LiNbSO (space group Pmm2)
functional: DFT-PBEsol
near-Fermi-level density of states (DOS, window half-width ≈ 0.4 eV): 0.354 states/eV per atom

ordered Hf0.5Ti0.5N (space group C2), (001) in-plane biaxial strain of +2.4%
functional: DFT (r2SCAN)
near-Fermi-level density of states (DOS, window half-width ≈ 0.4 eV): 0.389 states/eV per atom

FeCl2 (space group C2/m), +1.5% uniaxial strain along [010]
functional: WC
remark: not the ground state; doubtful
near-Fermi-level density of states (DOS, window half-width ≈ 0.4 eV): 0.921 states/eV per atom

intermetallic CaMg4Y (space group P-6m2), (0001) in-plane biaxial strain of +0.8%
functional: DFT (r2SCAN)
near-Fermi-level density of states (DOS, window half-width ≈ 0.4 eV): 0.720 states/eV per atom